{"compound": "HfO2", "space_group": "Pca21", "system": "F on O's site next to N on O's site, charge -1, spin 1/2, on the O site with 3 Hf at a mean 2.10 Å and the O site with 4 Hf at a mean 2.18 Å, about C1 symmetry, nucleus: Hf with 7 O at 2.04 to 2.24 Å, 3.37 Å from the atom with the most spin", "method": "r²SCAN on HSE06 geometries", "remark": "hardly checked against measurements for such a metal; this charge is never the stable one; the electron may be partly the host's own; the orbital term is left out, and may be large; the isotropic part lacks core polarization", "Hf-177 isotropic HFCC [MHz]": 29.0, "¹⁷⁷Hf anisotropic hyperfine parameter b (A∥ = a + 2b) [MHz]": -0.89}
{"compound": "hafnium zirconate", "space_group": "Pc", "system": "complex formed by Y at the Hf position and Ti at the Hf position, polar orthorhombic phase, Hf and Zr in alternate (001) planes, charge 0, spin 1/2, about C1 symmetry, nucleus: Hf with 7 O at 2.09 to 2.21 Å, 2.13 Å from the atom with the most spin", "method": "PBEsol on HSE06 geometries", "remark": "hardly checked against measurements for such a metal; a lower, rearranged state exists; the isotropic part lacks core polarization", "Hf-177 isotropic HFCC [MHz]": -14.3, "¹⁷⁷Hf anisotropic hyperfine parameter b (A∥ = a + 2b) [MHz]": -0.34}